First-principles data

formula, space group, method, result
Au-Sn compound Au2Sn, "Pnma, No. 62", r²SCAN, Au 5d PDOS at EF (states/eV/Au atom) 0.090; Sn 5s PDOS at EF (states/eV/Sn atom) 0.098; Sn 5p PDOS at EF (states/eV/Sn atom) 0.43
Fr3La(PO4)2, P-3m1, r²SCAN, mh* (ab plane) 9.0 mₑ; mh* along c 7.3 mₑ
Fe(SeO4)F, "C2/c, No. 15", r2SCAN+U, C44 36.3 GPa; C55 66.7 GPa; C66 40.3 GPa; C15 34.3 GPa; C25 -2.1 GPa; C35 -15.2 GPa
Zr4Ir, I4/m, r²SCAN, "optical dielectric constant (real part, 633 nm) -4.5; imaginary part of the relative permittivity at 633 nm 23"
C7H8BNO2, "P2_12_12_1, No. 19", r2SCAN+rVV10, formation energy from the elements -0.3 eV per atom
Cu2PSe4, "I-42m, No. 121", r²SCAN, average Bader volume of Cu 14.7 Å3; average Bader volume of P 15.4 Å3; average Bader volume of Se 28.2 Å3
DyAl3C3, P63/mmc, r²SCAN, mh* (ab plane) 1.0 mₑ; mh* along c 0.15 mₑ
cubic perovskite NaNbO3, -, r²SCAN, minimum Nb–O interatomic distance 1.97 angstrom; minimum Na–O interatomic distance 2.79 angstrom
Mg-Cu-Ag-In compound Mg3CuAg2In3, "P-62m, No. 189", r²SCAN, absorption cross section per unit volume of a small sphere in water from 400 to 700 nm 8.1 μm²/μm³; absorption cross section per unit volume of a small sphere in water from 700 to 1350 nm 3.3 μm²/μm³
Zr5SnGe2 (zirconium tin germanide), "I4/mcm, No. 140", r²SCAN, DOS at the Fermi level 0.88 per eV per atom
Sr-Ca-Ni-Zn compound SrCaNiZn, "R3m, No. 160", r2SCAN+rVV10, minimum Ni–Zn interatomic distance 2.41 angstrom; minimum Ca–Zn interatomic distance 3.03 angstrom; minimum Sr–Ni interatomic distance 3.19 angstrom
BaCoSbO5, C2/c, r2SCAN+U, magnitude of CQ(Co) 153 MHz; highest ν_NQR(Co) 31.5 MHz; main component Vzz of the EFG tensor at Sb 7.00 ×10²¹ V/m²; asymmetry parameter of the electric field gradient at Sb 0.45; magnitude of CQ(Sb) 91.9 MHz; highest ν_NQR(Sb) 26.6 MHz
C16H20N2O6, "P-1, No. 2", r2SCAN+rVV10, 2p-projected electron count per N site in the occupied bands 2.6; VBM-referenced center of mass of the occupied N 2p partial DOS -7.00 eV
KBiPo2, "R-3m, No. 166", r2SCAN+rVV10, m*_DOS (electrons) 0.13 mₑ; effective conduction band density of states (300 K) 1.2e+18 per cm³; energy of the next conduction band above the lowest one 1.21 eV; effective mass (holes) 1.3 mₑ; mh* (DOS) 7.2 mₑ; effective DOS Nv (T = 300 K) 4.9e+20 per cm³
Hf-Zr-Mo compound HfZrMo, "I4mm, No. 107", r²SCAN, absorption cross section per unit volume of a small sphere in water from 400 to 700 nm 11 μm²/μm³; absorption cross section per unit volume of a small sphere in water from 700 to 1350 nm 5.6 μm²/μm³
Ti4BC2, "Cmcm, No. 63", r²SCAN, product of resistivity and electron mean free path along the least favourable axis 27.0 ×10⁻¹⁶ Ω m²